Computed values

crystal  symmetry  functional  K_0 [GPa]
Ba2NbO(PO4)2F  P21  DFT (r2SCAN)  47
Cu15Mg8CrO32  C2/m  r2SCAN+U  98
ThAl3  P63/mmc  DFT (r2SCAN)  89
ZrCuSiAs-type LaMnAsO  -  DFT (r2SCAN)  73
Sc5SeS4  R-3m  r2SCAN+rVV10  105
Nb2OsB2  P4/mnc  DFT (r2SCAN)  300
AgHg2InTe4  I-42m  DFT (r2SCAN)  41
Fe3Pd5  Cmmm  DFT (r2SCAN)  180